Simulation summary

- low-density amorphous structure of InGaZnO₄ at 5.53 grams per cubic centimetre, Zn atom (bonded to 4 O; 2.59 Å from the defect) at interstitial H (charge +1; as a hydroxyl; nearest metals In at 2.5 Å, Zn at 2.6 Å, Zn at 2.8 Å, Ga at 2.9 Å and Zn at 3.2 Å): LAK on r²SCAN geometries (remark: such values missed their lab check; a learned potential made the glass) C_Q (e²qQ/h) of ⁶⁷Zn 25.9 MHz